Calculations on Sc2Zr2O7 (C2/m) with r²SCAN yield an energy of formation of -3.7 eV/atom. Calculations on CrMn2C (110) (Cmcm) (12.6 Å thick) with PBEsol (remark: doubtful) yield a density of states within about 0.2 eV of the Fermi level of 0.923 states/eV per atom, a spin polarisation near the Fermi level of 1.57 % and a largest spin moment on one atom of 3.130 μB.